{"compound": "Sn2FeLa8", "space_group": "C2/m", "method": "r²SCAN", "mean Bader basin volume V_Bader of La [Å3]": 29.3, "mean Bader basin volume V_Bader of Fe [Å3]": 26.2, "mean Bader basin volume V_Bader of Sn [Å3]": 41.5}
{"compound": "La5BiS4", "space_group": "I4/mmm", "method": "r²SCAN+rVV10", "mean Bader basin volume V_Bader of La [Å3]": 23.4, "mean Bader basin volume V_Bader of Bi [Å3]": 39.2, "mean Bader basin volume V_Bader of S [Å3]": 30.0}